crystal; system; theory; remark; result
neutral Mn atom interacting with a neutral Ta atom in vacuum; head-on impact, CM-frame energies, lowest electronic state obtained; scalar-relativistic LDA; not checked against measurements; "r_min(E = 300 eV) 0.831 angstrom; r_min(E = 1000 eV) 0.629 angstrom; r_min(E = 3000 eV) 0.4558 angstrom"
an isolated pair of neutral Br and Ir atoms; lowest electronic state found, head-on collision, by centre-of-mass energy; scalar-relativistic MP2; "not checked against measurements; lacks spin-orbit coupling, which matters here"; "r_min(E = 1 eV) 1.789 angstrom; r_min(E = 3 eV) 1.722 angstrom; r_min(E = 10 eV) 1.585 angstrom; r_min(E = 30 eV) 1.401 angstrom; r_min(E = 100 eV) 1.160 angstrom"